First-principles data

According to PBE, NSc [P6_3mc] (in the GaN lattice) has a mean distance to the nearest neighbour of 1.963 Å and a mean distance from the Sc site to its 4 nearest neighbours of 1.971 Å.